DFT results

crystal & space group & method & energy of mixing from GaSb and AlSb in the F-43m structure [meV/atom] \\
\hline
ordered Al$_{0.5}$Ga$_{0.5}$Sb & P-4m2, no. 115 & r²SCAN+rVV10 & 4.439 \\